Calculated properties

compound, space group, system, measured, method, remark, result
orthorhombic CoFeMn2, Pmm2, -, -, r²SCAN, -, lattice constant a 2.441 Å; lattice constant b 3.883 Å; lattice constant c 4.262 Å
LiYbCu2P2, P-3m1, -, -, r²SCAN, -, lattice constant a 3.953 Å; lattice constant c 6.533 Å
CuInS2, R3m, "N substituting for S (next to 1 Cu and 3 In), 1 in 14", -, r²SCAN, -, lattice constant a 3.870 Å; lattice constant c 19.00 Å; mean distance from the doped site to its 4 nearest neighbours 2.121 Å; change in volume per atom -3.362 %
trigonal GaMn8Ti3, P3m1, "vanadium incorporated on the titanium sublattice (next to 1 Ga, 12 Mn and 3 Ti), on 1 of 9 sublattice sites", -, r²SCAN, -, lattice constant a 4.668 Å; lattice constant c 7.705 Å; mean distance from the doped site to its 16 nearest neighbours 2.763 Å; change in volume per atom -0.564 %
monoclinic Al2Ga3P5, C2, -, -, r²SCAN, -, lattice constant a 12.21 Å; lattice constant b 5.463 Å; lattice constant c 8.637 Å
stannite Cu2GeSe4Zn, I-42m, "chromium incorporated on the germanium sublattice (CrGe), on 1 of 4 sublattice sites", -, r²SCAN, -, lattice constant a 5.585 Å; lattice constant c 11.12 Å; mean distance from the doped site to its 4 nearest neighbours 2.385 Å; change in volume per atom -0.395 %
rhombohedral Sb4SeTe5, R3m, -, -, r2SCAN+D3(BJ), -, lattice constant a 4.240 Å; lattice constant c 60.94 Å
cubic In2Pt, Fm-3m, "lead incorporated on the indium sublattice (PbIn), on 1 of 16 sublattice sites", -, r²SCAN, -, lattice constant a 6.425 Å; mean distance from the doped site to its 4 nearest neighbours 2.818 Å; change in volume per atom 0.996 %
SbScSe3, -, "germanium incorporated on the antimony sublattice (GeSb) in a sheet, on 1 of 4 sublattice sites", -, r²SCAN, -, lattice constant a 3.875 Å; lattice constant b 6.965 Å; height between the outermost atoms 6.552 Å; mean distance from the doped site to its 3 nearest neighbours 2.554 Å; change in area per atom -1.886 %
CaYSeS, R3m, -, -, r²SCAN, -, lattice constant a 4.011 Å; lattice constant c 20.04 Å; density 4.283 g/cm³; mean distance to the nearest neighbour 2.823 Å; shortest distance between two atoms 2.792 Å
rhombohedral CaHgI2, R-3m, -, -, HSE06, -, lattice constant a 4.519 Å; lattice constant c 32.81 Å; density 4.245 g/cm³; mean distance to the nearest neighbour 3.490 Å; shortest distance between two atoms 3.147 Å
monoclinic F2K2O5P2, C2/c, -, -, r²SCAN, -, lattice constant a 12.63 Å; lattice constant b 7.541 Å; lattice constant c 7.240 Å
TiCoSi, P31m, "Y substituting for Ti, 1 in 9", -, r²SCAN, -, lattice constant a 6.024 Å; lattice constant c 3.745 Å; mean distance from the doped site to its 15 nearest neighbours 2.898 Å; change in volume per atom 3.194 %
Co4B6O13, I-43m, "F substituting for O (4-fold site), 1 in 26", -, r²SCAN, not the ground state, lattice constant a 7.507 Å; mean distance from the doped site to its 4 nearest neighbours 2.109 Å; change in volume per atom 1.659 %
trigonal AuCu2Sn3, P-3m1, -, -, r²SCAN, -, lattice constant a 4.213 Å; lattice constant c 15.60 Å; density 9.423 g/cm³; mean distance to the nearest neighbour 2.643 Å; shortest distance between two atoms 2.471 Å
monoclinic Cd5Mg2STe6, Cm, "bromine incorporated on the tellurium sublattice (BrTe) (site 5 of 6), on 1 of 12 sublattice sites", -, r²SCAN, -, lattice constant a 32.56 Å; lattice constant b 4.589 Å; lattice constant c 6.390 Å; mean distance from the doped site to its 4 nearest neighbours 2.975 Å; change in volume per atom 0.951 %
tetragonal FeTi2V, P4/mmm, "tantalum incorporated on the vanadium sublattice (Ta_V), on 1 of 8 sublattice sites", -, r²SCAN, -, lattice constant a 2.950 Å; lattice constant c 6.466 Å; mean distance from the doped site to its 14 nearest neighbours 2.882 Å; change in volume per atom 1.175 %
tetragonal AgO2Sr, P4/mmm, "gold incorporated on the silver sublattice (AuAg), on 1 of 8 sublattice sites", -, r²SCAN, -, lattice constant a 4.205 Å; lattice constant c 3.363 Å; mean distance from the doped site to its 4 nearest neighbours 2.029 Å; change in volume per atom 0.349 %
tetragonal MgS, P42/mnm, -, "MgS (cubic, Fm-3m): density = 2.68 g/cm³ (298 K)", HSE06, -, lattice constant a 6.829 Å; lattice constant c 4.055 Å; density 1.980 g/cm³; mean distance to the nearest neighbour 2.431 Å; shortest distance between two atoms 2.431 Å
4Hb-TaSe2, P63/mmc, -, "a = 3.46, c = 25.18 Å (4H(b))", r2SCAN+D3(BJ), -, lattice constant a 3.467 Å; lattice constant c 25.22 Å
orthorhombic Cd3SSe3Zn, Amm2, "antimony incorporated on the zinc sublattice (SbZn), on 1 of 4 sublattice sites", -, r²SCAN, -, lattice constant a 4.346 Å; lattice constant b 8.514 Å; lattice constant c 11.74 Å; mean distance from the doped site to its 4 nearest neighbours 2.797 Å; change in volume per atom 2.940 %
B20 AlPt, P213, "manganese incorporated on the platinum sublattice (MnPt), on 1 of 16 sublattice sites", -, PBEsol, -, lattice constant a 4.869 Å; mean distance from the doped site to its 7 nearest neighbours 2.649 Å; change in volume per atom 0.064 %
rhombohedral AgCu2Sc4Zn, R-3m, "platinum incorporated on the copper sublattice (PtCu), on 1 of 8 sublattice sites", -, r²SCAN, -, lattice constant a 4.678 Å; lattice constant c 22.98 Å; mean distance from the doped site to its 14 nearest neighbours 3.064 Å; change in volume per atom 0.156 %
SrZnO2, R-3m, -, -, HSE06, -, lattice constant a 3.828 Å; lattice constant c 18.02 Å; density 4.032 g/cm³; mean distance to the nearest neighbour 1.950 Å; mean distance from Zn to its 2 nearest neighbours 1.754 Å